* monoclinic NH4SbF6 in C2/c: r2SCAN+rVV10 5p orbital population per Sb atom (occupied states) 0.8, barycentre of the filled part of the Sb 5p band referenced to the valence band edge Ev -3.29 eV, 2p orbital population per F atom (occupied states) 5.6, barycentre of the filled part of the F 2p band referenced to the valence band edge Ev -1.21 eV
* trigonal Al2BaSi2 in P-3m1: r²SCAN 5p orbital population per Ba atom (occupied states) 5.9, occupied Ba 5p band center relative to the Fermi level -13.70 eV, 3p orbital population per Al atom (occupied states) 2.0, occupied Al 3p band center relative to the Fermi level -4.16 eV, 3p orbital population per Si atom (occupied states) 3.5, occupied Si 3p band center relative to the Fermi level -2.46 eV